DFT results

ordered Sn0.5Ge0.5Se2 (No. 164) by PBE+D3(BJ) => lattice constant a 3.775 Å, lattice constant c 22.84 Å
InScAl2O6 (R3) by GGA-PBEsol (remark: doubtful) => hole mass (harmonic mean over directions) 4.891 m_e
W2MoS3Se3 (Cm), sheet, 1 layer by PBE+D3(BJ) (remark: doubtful) => ionization energy 5.54 eV
ordered Ge0.75Si0.25(11-20) (No. 160), H-terminated 7.9 Å slab by PET-OMat-S (machine-learned potential) => surface energy relative to the bulk and H2 molecules 0.202 J/m²
Sc5InN6(100) (No. 12), 14.4 Å slab by GGA-PBE => mean distance to the nearest neighbour 2.181 Å, distance between the film's outermost nuclei 12.94 Å, shortest distance between two atoms 2.119 Å
In4N3Br3 (Cm) by GGA-PBEsol => formation energy -0.10 eV/atom
AgAs2(001) (No. 58), 11.3 Å slab by GGA-PBE => surface energy 0.58 J/m2
In2GaSb3Te9, 2D form by GGA-PBEsol => mean distance to the nearest neighbour 2.896 Å, height between the outermost atoms 7.025 Å, lattice constant a 7.251 Å, mean distance from In to its 6 nearest neighbours 2.980 Å, mean distance from Ga to its 6 nearest neighbours 2.874 Å
TaNb3As3P (P1) by GGA-PBE => calculated band gap 0.00 eV
Sc2Al (No. 194) by GGA-PBE => lattice constant a 4.894 Å, lattice constant c 6.155 Å, density 3.040 g/cm³, mean distance to the nearest neighbour 2.910 Å, shortest distance between two atoms 2.826 Å; vs observed: a = 4.888, c = 6.166 Å (Ni2In type, powder, X-ray diffraction)
Ge-I by HSE (remark: doubtful: the result may owe much to the strain of another method's geometry) => calculated band gap 0.34 eV
γ′-Pt3Al(111), 6.7 Å slab by MEAM (force field) => surface energy 1.78 J/m2